Simulation summary

## Ta₂Ni₄Al₃Ge₃ in I4/mmm, #139
HSE06 results
calculated band gap: 0.00 eV

## Y₆Sb₃Te₂Se in C2/m, #12
LDA+SOC results
electronic DOS in a window of about ±0.4 eV centered on the Fermi energy: 0.380 states/eV per atom

## Sc₂Pb in P6₃/mmc, #194, constrained to the Sc₂Sn lattice
r2SCAN results
electronic DOS in a window of about ±0.2 eV centered on the Fermi energy: 1.520 states/eV per atom

## Na2Cs in P63/mmc
PET-OMAD-S (machine-learned potential) results
remark: without LO-TO splitting
maximum zone-center phonon frequency (no LO-TO splitting): 120 cm^-1

## InAl3P2SbAs in Amm2
r²SCAN+SOC results
remark: doubtful: the gap is so narrow that the bands may be inverted
average electron effective mass: 0.29 m_0

## GaAl₂PN₂ in P3m1, #156
MS2 results
calculated band gap: 0.00 eV

## Mo4GaGe in P4/mmm
r2SCAN results
c-axis resistivity scaling figure of merit (ρ0λ): 10.32 10⁻¹⁶ Ω m²

## Sr₂YAgSe₄ in P2/m, #10, at p = 4 GPa
PBEsol results
lowest zone-center optical phonon frequency (negative if imaginary): 16.84 cm^-1

## Heusler ZrPd₂Al, (001) biaxial strain, ε = +3%
MACE-MPA-0 (machine-learned potential) results
strain energy per atom: 5.125 meV atom⁻¹
direction-averaged in-plane stress σip (positive for tension): 2.063 GPa

## TiSn₃S₃Se₅ in P3m1, #156
rVV10 results
atomic volume: 24.8 Å^3/atom

## K₂MgH₃F in Immm, #71, at p = 1.5 GPa
PBEsol results
ε(0): 7.0

## SrCaMgAsP in Cmc2₁, #36
r2SCAN results
remark: doubtful: two programs disagree under PBEsol
hole conductivity effective mass (directional harmonic mean): 0.400 m_0